Crystal; Symmetry; Method; Bulk elastic modulus [GPa]
TaNbMo2P4; Imm2; PET-OMat-S (machine-learned potential); 197